[r2SCAN meta-GGA] ZrSiS (P4/nmm): lattice parameter a = 3.555 Å, unit cell dimension c = 8.120 Å [experiment: a = 3.55 Å (tetragonal)]
[BLYP] WMn2Si (P4/mmm, #123), germanium substituting for silicon (Ge(Si)), substitution level 1/8 (remark: doubtful: it includes the strain energy of another functional's geometry): ΔE_sub = 0.84 eV